rev-vdW-DF2 run on Zr2SeTe3 (Pm), sheet, 2 layers finished: electronic DOS in a window of about ±0.2 eV centered on the Fermi energy = 0.245 states/eV per atom
HSE06 run on SrZnGa2 (Cmcm) finished: electronic DOS in a window of about ±0.2 eV centered on the Fermi energy = 0.282 states/eV per atom
r2SCAN+SOC run on Hf3ZnGa3(100) surface (C2/m), 9.5 Å film finished: electronic DOS in a window of about ±0.2 eV centered on the Fermi energy = 0.553 states/eV per atom
r²SCAN run on HfZrBiSb (P-3m1), (11-20) surface, 6.2 Å film finished: electronic DOS in a window of about ±0.2 eV centered on the Fermi energy = 0.513 states/eV per atom
PBEsol run on MnFe2PdNi2, (110)-cut slab, about 7 Å thick, with Re for the outermost Mn finished: electronic DOS in a window of about ±0.2 eV centered on the Fermi energy = 1.010 states/eV per atom, spin polarization around the Fermi energy = -38.77 %, largest on-site spin moment = 3.039 Bohr magnetons
r2SCAN+SOC run on Rh5Pt2 (I4/mmm), (100) surface, 4.0 Å film finished: electronic DOS in a window of about ±0.2 eV centered on the Fermi energy = 1.894 states/eV per atom
PBEsol run on Zr5Ga3, (101)-cut slab, about 7 Å thick, with Al for the outermost Ga finished: electronic DOS in a window of about ±0.2 eV centered on the Fermi energy = 1.209 states/eV per atom
LDA run on C14 Laves phase TiCr2(10-10) surface, 8.4 Å film finished: electronic DOS in a window of about ±0.2 eV centered on the Fermi energy = 1.233 states/eV per atom